DFT results

- low quartz (O2Si), H in an interstitial position paired with a N atom occupying an O lattice site, charge +1, spin 1/2, about C1 symmetry, nucleus: H with 1 N at 1.03 Å, part of the defect, 1.03 Å from the atom with the most spin: HSE06 ¹H A-tensor principal component of least magnitude -2.16 MHz, middle principal ¹H HFC value by magnitude -66.8 MHz, strongest principal component of the ¹H hyperfine interaction -107 MHz